Formula & Symmetry & Case & Functional & Remark & Result \\
\hline
AgAl5 & P3m1 & Au-on-Ag substitution (site 2 of 2), 1-in-8 replacement & r2SCAN+D4 & - & mean density of states in a window of roughly ±0.4 eV centred on EF 0.343 states/eV per atom \\
ScPd9Ag2 & P4/mmm & neutral Ag on the Pd site (site 1 of 4), 24-atom host supercell & GGA-PBEsol & - & mean density of states in a window of roughly ±0.4 eV centred on EF 0.779 states/eV per atom \\
Pt4Cu3Al3 & P1 & - & GGA-PBEsol & - & mean density of states in a window of roughly ±0.4 eV centred on EF 0.404 states/eV per atom \\
Y2Au3Zn4Al & C222 & Hg-on-Au substitution (8-fold site), 1-in-9 replacement & r²SCAN & - & mean density of states in a window of roughly ±0.4 eV centred on EF 0.436 states/eV per atom \\
Fe3Co3PdNi9 & Pm & neutral Co vacancy (next to 1 Co, 2 Fe, 7 Ni and 2 Pd), 32-atom host supercell & HISS & - & mean density of states in a window of roughly ±0.4 eV centred on EF 0.216 states/eV per atom; spin polarization near EF -9.58 %; net spin magnetisation per cell 45.06 μB; highest spin magnetic moment among all atomic sites 3.386 μB \\
MgNiSi3 & C2/m & Pt-on-Ni substitution, 1-in-10 replacement & GGA-PBEsol & - & mean density of states in a window of roughly ±0.4 eV centred on EF 0.257 states/eV per atom \\
TaSn3SSe7 & Pm & neutral Se vacancy (site 3 of 7), 24-atom cell & r2SCAN+D3(BJ) & - & mean density of states in a window of roughly ±0.4 eV centred on EF 0.304 states/eV per atom \\
Ti5InBi2 & I4/mcm & - & OFR2 & - & mean density of states in a window of roughly ±0.4 eV centred on EF 0.987 states/eV per atom \\
Ti2Nb3CN4 & P-6m2 & neutral N vacancy (next to 3 Nb and 3 Ti), 40-atom host supercell & HSE06 & - & mean density of states in a window of roughly ±0.4 eV centred on EF 0.272 states/eV per atom \\
RhIn4 & P2/m & neutral In on the Rh site, 30-atom host supercell & HSEsol & - & mean density of states in a window of roughly ±0.4 eV centred on EF 0.410 states/eV per atom \\
Ac2CoCuO6 & C2/m & neutral O vacancy (site 1 of 2), 40-atom host supercell & r²SCAN & doubtful & mean density of states in a window of roughly ±0.4 eV centred on EF 0.220 states/eV per atom; spin polarization near EF -7.60 %; net spin magnetisation per cell 4.005 μB; highest spin magnetic moment among all atomic sites 2.226 μB \\
Mg2RhSi & P63/mmc & neutral Mg vacancy, 32-atom cell & r2SCAN+D3(BJ)-ATM & doubtful & mean density of states in a window of roughly ±0.4 eV centred on EF 0.321 states/eV per atom \\